Calculated properties

Task: estimate the r2SCAN result for Sr₄CdHgAs₄ (Cm) (+0.5% biaxial strain in the (001) plane).
Answer: energy relative to the unstrained cell 0.393 meV/atom and mean in-plane stress, positive in tension 0.434 GPa

Task: estimate the r2SCAN result for SiTe2 (I-42d) (+1.6% uniaxial strain along [001]).
Answer: energy relative to the unstrained cell 0.315 meV/atom and uniaxial stress, positive in tension 0.180 GPa

Task: estimate the PET-OMat-S (machine-learned potential) result for Nb2MoZn (P4/mmm) (-0.75% uniaxial strain along [110]).
Answer: energy relative to the unstrained cell 0.591 meV/atom and uniaxial stress, positive in tension -1.437 GPa

Task: estimate the PBEsol result for CsRbTe (P4/nmm) (-3% biaxial strain in the (001) plane).
Answer: energy relative to the unstrained cell 6.396 meV/atom and mean in-plane stress, positive in tension -0.638 GPa

Task: estimate the r2SCAN result for Pt₂AgAu (P2/m) (+2% biaxial strain in the (001) plane) (remark: doubtful).
Answer: energy relative to the unstrained cell 12.19 meV/atom

Task: estimate the r2SCAN+rVV10 result for ZrHf₂SSe₅ (P3m1) (-0.5% uniaxial strain along [11-20]).
Answer: energy relative to the unstrained cell 0.236 meV/atom and uniaxial stress, positive in tension -0.609 GPa

Task: estimate the PBEsol result for ZnTeO₄ (P2/c) (+1.2% biaxial strain in the (010) plane).
Answer: energy relative to the unstrained cell 2.538 meV/atom and mean in-plane stress, positive in tension 3.001 GPa

Task: estimate the r2SCAN result for ScGaAlN₃ (P3m1) (-1% uniaxial strain along [1-100]).
Answer: energy relative to the unstrained cell 1.284 meV/atom and uniaxial stress, positive in tension -4.123 GPa

Task: estimate the r2SCAN result for GeSi2 (Imma) (-2% biaxial strain in the (001) plane).
Answer: energy relative to the unstrained cell 9.500 meV/atom and mean in-plane stress, positive in tension -3.654 GPa

Q: What does r2SCAN give for Li₂GeSe₂Te (Imm2) (+3% biaxial strain in the (001) plane, other dimensions held)?
A: The energy relative to the unstrained cell is 9.455 meV/atom and the mean in-plane stress, positive in tension is 1.833 GPa.

Q: What does LDA give for zinc-blende CdS (F-43m) (+1.6% uniaxial strain along [111])?
A: The energy relative to the unstrained cell is 1.288 meV/atom and the uniaxial stress, positive in tension is 1.185 GPa.

Task: estimate the r2SCAN result for Be₃MgSeTe₃ (R3m) (-2.4% uniaxial strain along [0001], other dimensions held).
Answer: energy relative to the unstrained cell 5.572 meV/atom and uniaxial stress, positive in tension -3.192 GPa

Q: What does Stillinger-Weber (force field) give for Cd3Zn3S2Se4 (P3m1) (+0.8% uniaxial strain along [1-100])?
A: The energy relative to the unstrained cell is 0.436 meV/atom and the uniaxial stress, positive in tension is 0.738 GPa.

Q: What does N12 give for L10 AuCu (P4/mmm) (-2.4% uniaxial strain along [001]) (remark: doubtful: the k-mesh, or the interpolation on it, may be too coarse)?
A: The energy relative to the unstrained cell is 1.322 meV/atom and the uniaxial stress, positive in tension is -0.227 GPa.

Task: estimate the PET-OMat-S (machine-learned potential) result for chalcopyrite CuBS₂ (+3% biaxial strain in the (110) plane, other dimensions held).
Answer: energy relative to the unstrained cell 20.30 meV/atom and mean in-plane stress, positive in tension 7.110 GPa

Q: What does r2SCAN+D3(BJ)-ATM give for laitakarite (Bi₄Se₃) (R3̄m) (-1.5% uniaxial strain along [1-100])?
A: The energy relative to the unstrained cell is 1.122 meV/atom and the uniaxial stress, positive in tension is -0.721 GPa.

Task: estimate the PBEsol result for InAl₂NP₂ (Imm2) (+3% biaxial strain in the (001) plane).
Answer: energy relative to the unstrained cell 11.77 meV/atom and mean in-plane stress, positive in tension 3.411 GPa

Q: What does PBEsol+D4 give for KAlSbH (R3m) (+2% biaxial strain in the (0001) plane)?
A: The energy relative to the unstrained cell is 5.258 meV/atom and the mean in-plane stress, positive in tension is 1.638 GPa.

Task: estimate the PET-OMat-S (machine-learned potential) result for Ga₃AlP₂Sb₂ (P3m1) (+1% uniaxial strain along [11-20]).
Answer: energy relative to the unstrained cell 0.577 meV/atom and uniaxial stress, positive in tension 0.749 GPa

Q: What does GFN1-xTB (tight binding) give for In₃Al₂P₄Sb (R3m) (+4.5% biaxial strain in the (0001) plane)?
A: The energy relative to the unstrained cell is 34.62 meV/atom and the mean in-plane stress, positive in tension is 4.668 GPa.

Task: estimate the Stillinger-Weber (force field) result for CdZn₃S₄ (Amm2) (-1.6% biaxial strain in the (001) plane).
Answer: energy relative to the unstrained cell 3.849 meV/atom and mean in-plane stress, positive in tension -1.815 GPa

Q: What does r2SCAN+D3(BJ) give for SbS2 (C2/m) (-1% biaxial strain in the (001) plane)?
A: The energy relative to the unstrained cell is 1.439 meV/atom and the mean in-plane stress, positive in tension is -1.010 GPa.

Task: estimate the mBEEF result for Cs₂K₂Mg₄SbAs₃ (I4mm) (+1.5% biaxial strain in the (001) plane, other dimensions held).
Answer: energy relative to the unstrained cell 2.704 meV/atom and mean in-plane stress, positive in tension 0.948 GPa

Task: estimate the vdW-DF3-opt2 result for Cs₂NaIrCl₆ (Fm3̄m) (+1.6% uniaxial strain along [110]).
Answer: energy relative to the unstrained cell 0.715 meV/atom and uniaxial stress, positive in tension 0.551 GPa

Task: estimate the r2SCAN result for CaPb₂SnTe₄ (P4/mmm) (+2.4% biaxial strain in the (001) plane).
Answer: energy relative to the unstrained cell 13.15 meV/atom and mean in-plane stress, positive in tension 2.423 GPa

Q: What does PET-OMAD-S (machine-learned potential) give for Y2S2Se (Immm) (+6.75% shear strain between [010] and [100])?
A: The energy relative to the unstrained cell is 9.417 meV/atom and the shear stress is 1.664 GPa.

Q: What does PBEsol give for hexagonal InGaO₃ (P6₃/mmc) (+1.6% biaxial strain in the (11-20) plane, other dimensions held)?
A: The energy relative to the unstrained cell is 6.801 meV/atom and the mean in-plane stress, positive in tension is 6.113 GPa.

Q: What does SevenNet-0 (machine-learned potential) give for WFe3Si2 (P4/mmm) (-0.75% uniaxial strain along [100])?
A: The energy relative to the unstrained cell is 0.195 meV/atom and the uniaxial stress, positive in tension is -0.721 GPa.

Q: What does r2SCAN give for Sc₃InN₄ (Cmmm) (+4.5% biaxial strain in the (001) plane)?
A: The energy relative to the unstrained cell is 61.66 meV/atom and the mean in-plane stress, positive in tension is 17.74 GPa.

Q: What does MACE-MPA-0+D3(BJ) (machine-learned potential) give for 2H-tin(IV) sulfide (+3% shear strain between [11-20] and [1-100])?
A: The energy relative to the unstrained cell is 2.919 meV/atom and the shear stress is 1.405 GPa.

Q: What does LDA give for copper zinc tin sulfide (Cu₂ZnSnS₄) (I4̄) (+3.6% biaxial strain in the (001) plane, other dimensions held)?
A: The energy relative to the unstrained cell is 25.35 meV/atom and the mean in-plane stress, positive in tension is 5.697 GPa.

Task: estimate the PBEsol result for Rb₂CuAgZn₂Se₄ (C2/m) (-1.6% uniaxial strain along [100]).
Answer: energy relative to the unstrained cell 0.589 meV/atom and uniaxial stress, positive in tension -0.456 GPa